Computed values

According to rev-vdW-DF2, an ordered monolayer of the amine C6H7N (R-NH2 → RNH2*, R = phenyl) on bare RuO2(110) surface (molecular coverage 3.4 nm⁻², 2 per periodic cell) (remark: this kind of calculation missed its lab check; r2SCAN+rVV10's magnetism here may be an artefact; such changes were mostly too negative; without spin, though the layer may be magnetic) has a work function shift ΔΦ on coating of -1.77 eV.
According to BEEF-vdW on rev-vdW-DF2 geometries, an ordered monolayer of the carboxylic acid C13H10O2 (R-COOH → RCOO* + ½ H2, R = biphenyl-4-yl) on bare Co(0001) (3.81 molecules per nm², 2 per cell) (remark: this kind of calculation missed its lab check; such changes were mostly too negative) has a work function shift ΔΦ on coating of -1.42 eV.
According to BEEF-vdW on rev-vdW-DF2 geometries, an ordered monolayer of the phosphonic acid C8H19O3P (R-PO(OH)2 → RPO3H* + ½ H2, R = octyl) on clean Al(111) (molecular coverage 4.15 nm⁻², 2 per periodic cell) (remark: this kind of calculation missed its lab check; such changes were mostly too negative; a thicker slab binds a little more weakly) has a work function shift ΔΦ on coating of -1.72 eV.
At the optB88-vdW on rev-vdW-DF2 geometries level, an ordered monolayer of C6H6O (R-OH → RO* + ½ H2, R = phenyl) on clean Ag(111) (molecular coverage 3.47 nm⁻², 1 per periodic cell) (remark: this kind of calculation missed its lab check; such changes were mostly too negative; noisy by about 0.05 eV) shows a work function shift ΔΦ on coating of -0.02 eV.
According to BEEF-vdW on rev-vdW-DF2 geometries, an ordered monolayer of the alcohol C4H10O (R-OH → RO* + ½ H2, R = butyl) on clean Pt(111) (molecular coverage 5 nm⁻², 1 per periodic cell) (remark: this kind of calculation missed its lab check; such changes were mostly too negative) has a work function shift ΔΦ on coating of -1.08 eV.
According to r2SCAN+rVV10 on rev-vdW-DF2 geometries, an ordered monolayer of the alkyne C10H18 (R-C≡CH → RCC* + ½ H2, R = octyl) on bare RuAl(110) (3.19 molecules per nm², 2 per cell) (remark: this kind of calculation missed its lab check; r2SCAN+rVV10's magnetism here may be an artefact; such changes were mostly too negative) has a work function shift ΔΦ on coating of -1.11 eV.
At the rev-vdW-DF2 level, an ordered monolayer of the carboxylic acid C7H6O2 (R-COOH → RCOO* + H*, R = phenyl, H* on a surface anion) on uncoated hexagonal La2O3 (0001) (molecular coverage 2.99 nm⁻², 2 per periodic cell) (remark: this kind of calculation missed its lab check; such changes were mostly too negative; includes a rearrangement of the surface) shows a vacuum level shift ΔE_vac on coating, excluding band bending of -0.98 eV.
According to r2SCAN+rVV10 on rev-vdW-DF2 geometries, an ordered monolayer of the aminosilane C8H21NSi (O-H* + R-SiMe2(NMe2) → O-SiMe2R* + HNMe2, R = butyl) on 4H-SiC (0001) bearing a single OH on each uppermost Si atom (molecular coverage 3.05 nm⁻², 1 per periodic cell) (remark: this kind of calculation missed its lab check; on the hexagonally stacked one of this polytype's two terraces; such changes were mostly too negative; the uncoated slab has two close forms, which differ in work function; the reference surface relaxed to a lower form) has a vacuum level shift ΔE_vac on coating, excluding band bending of -0.23 eV.
According to rev-vdW-DF2, an ordered monolayer of the phosphonic acid C8H19O3P (R-PO(OH)2 → RPO3H* + ½ H2, R = octyl) on bare WC(0001), ending in W (molecular coverage 3.9 nm⁻², 2 per periodic cell) (remark: this kind of calculation missed its lab check; such changes were mostly too negative) has a work function shift ΔΦ on coating of -2.72 eV.
At the optB88-vdW on rev-vdW-DF2 geometries level, an ordered monolayer of the aminosilane C14H16F17NSi (O-H* + R-SiMe2(NMe2) → O-SiMe2R* + HNMe2, R = 1H,1H,2H,2H-perfluorodecyl) on hydroxylated α-Al2O3(1-102), with 4.1 terminal OH and 4.1 bridging OH per nm² (2.05 molecules per nm², 1 per cell) (remark: this kind of calculation missed its lab check; such changes were mostly too negative) shows a vacuum level shift ΔE_vac on coating, excluding band bending of 0.51 eV.
According to rev-vdW-DF2, an ordered monolayer of the amine C18H39N (R-NH2 → RNH2*, R = octadecyl) on clean Rh(111) (molecular coverage 4.02 nm⁻², 1 per periodic cell) (remark: this kind of calculation missed its lab check; such changes were mostly too negative) has a work function shift ΔΦ on coating of -2.88 eV.
At the BEEF-vdW on rev-vdW-DF2 geometries level, an ordered monolayer of the carboxylic acid C5H10O2 (R-COOH → RCOO* + H*, R = butyl, H* on a surface anion) on bare monoclinic ZrO2(001) (2.48 molecules per nm², 2 per cell) (remark: this kind of calculation missed its lab check; such changes were mostly too negative; the surface may rebuild to a lower form; includes a rearrangement of the surface) shows a vacuum level shift ΔE_vac on coating, excluding band bending of -1.42 eV.